PBEsol+DMFT gives Mn2Fe2HfZrSi4 [C222] a largest lasting moment of a d shell in the paramagnet of 2.537 μB and a largest instantaneous moment of a d shell of 2.923 μB.
LAK gives Zr$_2$CSb [R$\bar{3}$m] a formation energy of -0.7 eV per atom.